DFT results

At the r2SCAN meta-GGA level, Sc2CrAu9 (#123) shows a mean density of states in a window of roughly ±0.4 eV centred on E_F of 0.562 states/eV per atom, a near-E_F spin polarization of 3.24 % and a max. atomic spin moment m_s of 4.055 μ_B.
According to v2-sregTM, Au2Cu2SnBi (Fmm2) has a mean density of states in a window of roughly ±0.4 eV centred on E_F of 0.339 states/eV per atom.